LDA on PBEsol geometries gives randomly placed Ti vacancies in TiAl [P4/mmm] (5.9 per 100 lattice sites, or 12% of the Ti sites) (remark: a cell changed shape, which a film might not allow) a g(EF), electronic density of states per atom at the Fermi level of 0.90 states/(eV atom). r²SCAN+rVV10 predicts that one He atom in hydrogenated amorphous silicon nitride (a-SiN:H, 20 at.% H, Si44N62H26 supercell) (solute at rest in its lowest-energy site in one amorphous cell, centred 2.69 Å from the nearest atom of the solute-free host, minimum solute–host separation r(He–H) = 2.69 Å) (remark: the glass is a bond-switching model) has a harmonic vibrational frequency of the guest's highest mode with the glass atoms frozen of 70 1/cm. r²SCAN on r²SCAN+rVV10 geometries predicts that an unsupported (001) nanosheet comprising 12 cationic layers of orthorhombic Pca21-HfO2 (uncapped clean surfaces, c-axis polar, sides named for the polarization inherited from the bulk on cutting) (remark: not checked against measurements) has an E_rel of the parent crystal (reference: bulk monoclinic P21/c) of 61.7 meV per cation. HSE06 ΔSCF on r²SCAN+rVV10 geometries gives a surface O atom (bonded to Si, and to C of the adsorbate; 0.9 Å below the adsorbate-free surface's top heavy atom) beside reacted acetone (inserted into a surface Si-O bond) on amorphous SiO2 with 4.1 F per nm² (coverage 0.69 per nm²) (remark: its lab check passed, but had no case like this; one small patch, and a learned potential made the glass; the surface is metastable, as it has a lower form; other products may be lower) an O 1s binding energy (referenced to the vacuum level of the adsorbate-free surface, calibrated to one measured line) of 538.35 eV and an O 1s binding energy shift relative to the substrate peak of -0.45 eV.